First-principles data

AuAl2 (purple plague) [No. 225], vanadium incorporated on the Al sublattice, Δμi ≤ 0 and vacancy E_f ≥ 0 as the only bounds on the rich limits, no limits from other compounds; PBEsol on r2SCAN geometries (remark: not checked against measurements); solution energy of V under Au-rich conditions, relative to bulk V 1.01 eV; solution energy of V under Al-rich conditions, relative to bulk V 1.69 eV
gaseous La(NHMe)3, name: tris(methylamido)lanthanum; binary-encounter-Bethe (BEB) theory on G0W0 levels//ωB97X-D3(BJ) (remark: not checked against measurements); total ionization cross section at an incident electron energy of 50 eV 23.9 Å²; total ionization cross section at an incident electron energy of 70 eV 24.9 Å²; total ionization cross section at an incident electron energy of 100 eV 24.0 Å²; total ionization cross section at an incident electron energy of 200 eV 18.8 Å²; total ionization cross section at an incident electron energy of 500 eV 10.9 Å²; total ionization cross section at an incident electron energy of 1000 eV 6.56 Å²
non-crystalline In–Ga–Zn oxide with [In]:[Ga]:[Zn] = 2:1:3, O atom (bonded to 2 Ga and 1 Zn; 1.63 Å from the defect) at an O vacancy holding two H (charge +2; as one H on metal and a hydroxyl; the missing O was bonded to 1 Ga and 3 Zn; nearest metals Zn at 1.9 Å, Zn at 2.0 Å, Zn at 2.3 Å, Ga at 3.1 Å and Zn at 3.4 Å); r²SCAN (remark: not checked against measurements; a learned potential made the glass; without the cell's charged background, about 0.2 eV higher per unit of positive charge; with the core hole its sign may differ); initial-state oxygen 1s core-electron binding energy minus its mean value in the film without defects 0.56 eV; initial-state ΔBE(O 1s) vs. the same atom without the defect 0.23 eV
transition state of the gas-phase abstraction Rh(EtCp)(chd) + Br → Rh(cyclo[CH2CHCHCHCHCH])(EtCp) + HBr, doublet path; chd: 1,3-cyclohexadiene; ωB97X-D3(BJ); imaginary frequency magnitude 807 cm^-1; Hirshfeld fragment charge (first reactant) 0.26 e; total spin population on the atoms of the first reactant 0.73